Simulation summary

Within SCAN, Pd4SiGe3 (space group Pm) is found to have a calculated band gap of 0.0 eV.

Ga2Al2N2PAs (space group Pm) (1 + 1 superlattice) was studied in MACE-MPA-0 (machine-learned potential), where its volume equals 16 Å³ per atom.

Within PBEsol+D3, a two-dimensional structure of BiSbSeTe2 (two layers, turned 180°, Te over Se) (remark: doubtful) is found to have an ionization potential of 5.0 eV.

Within PBE+D3(BJ), a two-dimensional structure of CdI2 (two layers, turned 180°, I over a deeper I) is found to have an ionization potential of 6.2 eV.

Na2Cs2TeS (space group P4mm) (1 + 1 superlattice) was studied in PBEsol, where its mean electron mass equals 0.24 electron masses.

Within HSE06, a sheet of MoSe2 (two layers, turned 180°, Se over Se) is found to have an electron affinity of 3.7 eV.

Within PET-MAD-S 1.6 (machine-learned potential), Cd2SSe (space group P-4m2) is found to have a volume of 27 Å³ per atom.

Within PET-MAD-S 1.6 (machine-learned potential), Hf2CN (space group P4/nmm) (2 + 2 superlattice) is found to have a volume of 12 Å³ per atom.